Formula & Symmetry & Functional & Volume [Å³ per atom] \\
\hline
Ta$_{16}$Sc$_{15}$LaO$_{64}$ & C2 & r2SCAN & 11.8 \\